Calculated properties

| formula | theory | remark | segregation energy from the Ir lattice interior, most stable bulk site as reference (negative = stable segregation) [eV] |
|---|---|---|---|
| C migration along the Σ9 (221)[1$\bar{1}$0] symmetrical tilt grain boundary in fcc Ir | PBEsol | the same calculation in r2SCAN missed its lab check | -1.71 |